r²SCAN run on FeAl2 [P4/mmm, tetragonal], Ru_Fe center, 1 out of 8 finished: electronic DOS in a window of about ±0.4 eV centered on the Fermi energy = 0.373 states/eV per atom, spin polarization near the Fermi level = -12.36 %, total spin magnetic moment of the cell = 9.425 μB, maximum site-projected spin moment = 1.768 μB